Simulation summary

Crystal & Space group & Case & Theory & Remark & Result \\
\hline
tetragonal NpOSe & P4/nmm & (100) slab, 9.5 Å film & r2SCAN meta-GGA & - & largest spin moment on one atom 3.282 μB \\
Li2MoOF5 & Cm & neutral Mo-on-Li antisite, 27-atom cell & CAM-B3LYP & doubtful: differences from other cells or methods may come from unequal k-meshes, smearings or other settings & largest spin moment on one atom 1.773 μB \\
KMnF4 & P21/c & (010) surface, 11.5 Å film & DFT (PBEsol) & - & largest spin moment on one atom 3.321 μB \\
VNbO4 & C2/c & - & r2SCAN meta-GGA & - & largest spin moment on one atom 1.537 μB \\
rhombohedral Mg2IrInO6 & R3 & - & DFT-LDA & not the ground state; doubtful: the moment doesn't fit the electron count, so bands are partly filled on this k-mesh & largest spin moment on one atom 0.090 μB \\
hexagonal NaBrF2 & P6_3/mmc & tellurium-on-bromine substitution (TeBr), 1 in 8 & Hartree-Fock & - & largest spin moment on one atom 0.795 μB \\
β-Co2P2O7 & - & - & r2SCAN meta-GGA & - & largest spin moment on one atom 2.682 μB \\
tetragonal Gd2Pd2In & P4/mbm & (100) slab, 3.8 Å film & PBEsol+SOC & - & largest spin moment on one atom 6.697 μB; largest orbital moment on one atom, in size 0.241 μB \\
rhombohedral Mg2Co3CuO8 & R3m & - & vdW-DF-C09 & - & largest spin moment on one atom 0.397 μB \\
KFeMo2O8 & P-3m1 & - & PBEsol+SOC & - & largest spin moment on one atom 3.985 μB; largest orbital moment on one atom, in size 0.014 μB \\
orthorhombic MgSiN2 & Pna21 & Re substituting for Mg, 25% Re & r2SCAN0 & doubtful: differences from other cells or methods may come from unequal k-meshes, smearings or other settings & largest spin moment on one atom 0.481 μB \\
trigonal HfZr2Co3 & P-3m1 & - & HSE06 hybrid DFT & doubtful & largest spin moment on one atom 1.653 μB \\